Calculated properties

a mean-field microkinetic model on rev-vdW-DF2 (worse than guessing on published processes) gives thermal ALD of RhSi on Si-terminated MnP-type RhSi(011) (axes b < a < c) from Rh(acac)(CO)2, then SiH4 (doses: 10 Pa for 2 s then 100 Pa for 10 s, with 5 s purges, acac: acetylacetonate) (remark: this model missed its lab check; growth from the precursor alone may be false; the precursor already loosens a ligand as it lands; the model has no sink for the precursor's carbon, so any that stays limits growth; saturation is unsure, as dense layers rebuild the surface; self-limited growth, with solid SiO2 favoured; the cycles swing, perhaps falsely, and their mean is taken) a net Rh loading per cycle at T = 400 °C of 2.8 atoms/nm² and a net Si loading per cycle at T = 400 °C of 3.7 atoms/nm². a mean-field microkinetic model on r²SCAN+rVV10//rev-vdW-DF2 (worse than guessing on published processes) gives thermal ALD of Rh on Rh(111) from Rh(MeCp)(chd), then O2, then NH3 (doses: 10 Pa for 2 s then 100 Pa for 10 s then 100 Pa for 10 s, with 5 s purges, chd: 1,3-cyclohexadiene) (remark: this model missed its lab check; depends on steps whose barriers are unknown; the model has no sink for the precursor's carbon, so any that stays limits growth; the slab's lower magnetic state isn't used; self-limited growth) a net Rh loading per cycle at T = 300 °C of 3.2 atoms/nm² and a net Rh loading per cycle at T = 400 °C of 2.5 atoms/nm².